Computed values

When the (10-14) face of trigonal BaCu2GeS4 (P3121, No. 152) is calculated with RPBE (remark: relaxed again to a volume 8% larger than its try's), the RPBE ΔE_ads(*H) is -0.84 eV. We ran RPBE on the (110) surface of Ta4MoAs4 (I4/m) and found that its RPBE ΔE_ads(*H) is -0.135 eV. When the (010) face of triclinic FeGe3 (P-1, No. 2) is calculated with RPBE, the RPBE ΔE_ads(*H) is 0.05 eV, the RPBE ΔE_ads(*N) is 0.57 eV and the ΔE_H* − ΔE_N* (RPBE) is -0.521 eV. We ran RPBE on the (301) face of tetragonal Fe4Pd5 (I4/mmm, No. 139) and found that its RPBE ΔE_ads(*H) is -0.36 eV, its RPBE ΔE_ads(*S) is -1.64 eV and its ΔE_H* − ΔE_S* (RPBE) is 1.28 eV. We ran RPBE on orthorhombic GeNi2Zr (Pnma, No. 62) (slab: large) and found that its RPBE ΔE_ads(*H) is -0.48 eV, its RPBE ΔE_ads(*S) is -2.28 eV and its ΔE_H* − ΔE_S* (RPBE) is 1.80 eV. We ran RPBE on the (11-23) face of rhombohedral O2Zr3 (R-3c, No. 167) and found that its RPBE ΔE_ads(*H) is -0.995 eV. When the (20-21) face of trigonal Os2P2Pr (P3221, No. 154) is calculated with RPBE, the RPBE ΔE_ads(*H) is -0.84 eV. We ran RPBE on the (0001) face of layered LiNbO2 and found that its RPBE ΔE_ads(*H) is 0.87 eV. We ran RPBE on monoclinic Hf5N6Y (C2/m, No. 12) and found that its RPBE ΔE_ads(*H) is -0.466 eV. When the (11-21) face of hexagonal BNi6Si2 (P-62m, No. 189) is calculated with RPBE, the RPBE ΔE_ads(*H) is -0.56 eV, the RPBE ΔE_ads(*S) is -1.47 eV and the ΔE_H* − ΔE_S* (RPBE) is 0.91 eV. When the (111) face of orthorhombic MgO3V (Cmcm, No. 63) is calculated with RPBE, the RPBE ΔE_ads(*H) is 0.20 eV. We ran RPBE on the (10-10) surface of Rh6Sn5B2 (P-62m) and found that its RPBE ΔE_ads(*H) is -0.26 eV, its *CO adsorption energy ΔE from RPBE is -1.219 eV and its ΔE(*H) − ΔE(*CO) (GGA-RPBE) is 0.96 eV.